| crystal | case | functional | remark | result |
|---|---|---|---|---|
| (-2 2 7)/(-5 5 3) asymmetric [110] tilt boundary with a misorientation of 45.0° in CsCl-structured RuAl | - | PBEsol | not checked against measurements; a lower structure may exist | grain-boundary energy γ_GB 1.81 J m-2 |
| the Σ99 (557)[1-10] symmetric tilt grain boundary in fcc Al | - | r²SCAN | this method missed its lab check | grain-boundary energy γ_GB 0.527 J m-2; ΔV/A 0.33 Å |
| Σ51 (551)[1-10] symmetric tilt grain boundary in fcc Rh | - | r²SCAN | this method missed its lab check | grain-boundary energy γ_GB 1.31 J m-2; ΔV/A 0.24 Å |
| Σ83 (992)[1-10] symmetric tilt grain boundary in bcc Mo | - | r²SCAN | this method missed its lab check | grain-boundary energy γ_GB 1.888 J m-2; ΔV/A 0.19 Å |
| Σ21 (4-21)[11-2] symmetric tilt grain boundary in fcc Cu | - | r²SCAN | this method missed its lab check | grain-boundary energy γ_GB 0.874 J m-2; ΔV/A 0.24 Å |
| hcp-Zr symmetric tilt GB, GB plane (11-21), tilt axis [1-100] | - | RPBE | the same calculation in r2SCAN missed its lab check | grain-boundary energy, γ_GB 0.243 J m-2 |
| the Σ41 (540)[001] symmetric tilt grain boundary in bcc W | - | PBEsol | the same calculation in r2SCAN missed its lab check | grain-boundary energy, γ_GB 1.854 J m-2 |
| Σ3 (552)/(112) ATGB with a [1-10] tilt axis in bcc-Ta | - | PBEsol | the same calculation in r2SCAN missed its lab check; may depend on the cell's size | grain-boundary energy, γ_GB 1.260 J m-2 |
| the (122) twin boundary in C54 TiSi2 | with a the shortest axis and c the longest | r²SCAN | not checked against measurements | grain-boundary energy γ_GB 1.357 J m-2; ΔV/A 0.14 Å |
| Σ25 (534)[11-2] symmetric tilt grain boundary in fcc Ir | - | r²SCAN | this method missed its lab check | grain-boundary energy γ_GB 1.595 J m-2; ΔV/A 0.30 Å |
| the (32-52) twin boundary in WC-type MoP | - | r²SCAN | not checked against measurements | grain-boundary energy γ_GB 1.687 J m-2; ΔV/A 0.23 Å |
| Σ9 (114)[1-10] symmetric tilt grain boundary in diamond-cubic Ge | - | r²SCAN | not checked against measurements; a lower structure may exist; may depend on the cell's size; the boundary is a wide layer | grain-boundary energy, γ_GB 0.360 J m-2; ΔV/A 0.37 Å |
| the Σ43 (335)[1-10] symmetric tilt grain boundary in CsCl-type NiAl | - | PBEsol | not checked against measurements; a lower structure may exist; may depend on the cell's size | grain-boundary energy, γ_GB 0.905 J m-2 |
| 28° (-5 5 -6)/(-1 1 -4) asymmetric grain boundary in θ-CuAl2 | - | r²SCAN | not checked against measurements; sensitive to the k-points | grain-boundary energy γ_GB 0.34 J m-2 |
| Σ5 (210)[001] symmetric tilt grain boundary in rock-salt TiC | - | PBEsol | not checked against measurements | grain-boundary energy, γ_GB 2.184 J m-2 |
| Σ5 (001) twist grain boundary in diamond-cubic Si | - | HSE06 | not checked against measurements | grain-boundary energy, γ_GB 0.822 J m-2 |
| fcc gold bicrystal with a Σ3 [1-10] asymmetric tilt boundary joining (55-1) and (117) planes | - | PBEsol | the same calculation in r2SCAN missed its lab check; sensitive to the k-points | grain-boundary energy, γ_GB 0.310 J m-2 |
| Σ3 (111)[1-10] symmetric tilt grain boundary in rock-salt HfN | - | PBEsol | not checked against measurements; sensitive to the k-points | grain-boundary energy, γ_GB 0.004 J m-2 |
| Σ3 (110) twist grain boundary in bcc Nb | - | r²SCAN | this method missed its lab check | grain-boundary energy γ_GB 0.251 J m-2; ΔV/A 0.04 Å |
| Σ25 (534)[11-2] symmetric tilt grain boundary in rock-salt TiN | - | PBEsol | not checked against measurements | grain-boundary energy, γ_GB 2.563 J m-2 |
| Σ25 (534)[11-2] symmetric tilt grain boundary in CsCl-type IrAl | - | RPBE | not checked against measurements | grain-boundary energy, γ_GB 1.370 J m-2 |
| the asymmetric 48.6° grain boundary (2 -5 0)/(-14 -1 8) (Σ87) in fluorite CoSi2 | - | PBEsol | not checked against measurements | grain-boundary energy γ_GB 1.32 J m-2 |
| the (31-42) twin boundary in hcp Os | - | RPBE | the same calculation in r2SCAN missed its lab check | grain-boundary energy, γ_GB 2.385 J m-2 |
| the (101)[010] symmetric tilt grain boundary in rutile TiO2 | - | PBEsol | not checked against measurements; may depend on the cell's size; a lower structure may exist | grain-boundary energy, γ_GB 0.028 J m-2 |